Computed values

iron cluster (n = 6) on a bare TiN(111) substrate with an titanium-terminated surface (unreacted with the surface) was studied in r²SCAN+rVV10 (remark: this method missed its lab check; the slab's magnetism may be an artefact; its magnetic state differs between methods), where its energy of the heaped or upright form less the flat-lying form equals 0.23 eV.